First-principles data

crystal, symmetry, case, method, remark, result
Au1 Lu1 O2, P63/mmc, -, HSE, -, electron effective mass 0.44 electron masses
delafossite PdCoO2, R-3m, -1.6% biaxial strain in the (10-10) plane, HSEsol+SOC, -, volume 9.7 Å³ per atom
Mg1 Si1 Zr2, P4/mmm, -, HSE, -, volume 19.1 Å³ per atom
Ba2ScNaO4, P4/mmm, -, HSE, -, calculated band gap 1.99 eV
PtGe4S2Se3, R3m, -, r²SCAN, -, lowest optical phonon at the zone centre (negative if imaginary) -80.44 cm⁻¹
Cl6 In1 K2 Sc1, R-3, -, MACE-MPA-0 (machine-learned potential), -, formation energy -1.94 eV per atom
Cu3Sn, P63/mmc, -, HSE, doubtful, density of states within about 0.2 eV of the Fermi level 0.193 states/eV per atom
Ti2TaMo3, Pm, -, PET-OMat-S (machine-learned potential), -, volume 16.3 Å³ per atom
As2 Hg1, Fmmm, -, vdW-DF3-opt1, -, volume 23.2 Å³ per atom
Cu1 Pt2 W1, P4/mmm, under biaxial strain of +1.5% in the (100) plane, PET-OMAD-S (machine-learned potential), -, lowest optical phonon at the zone centre (negative if imaginary) 92.57 cm⁻¹
ScRuGa5, P4/mmm, -, GGA-PBEsol, -, lowest optical phonon at the zone centre (negative if imaginary) 92.61 cm⁻¹
Fe6 Ga1 In2 Ti3, Immm, -, PET-OMat-S (machine-learned potential), -, transverse speed of sound in a polycrystal 3.079 km/s; elastic Debye temperature 427.5 K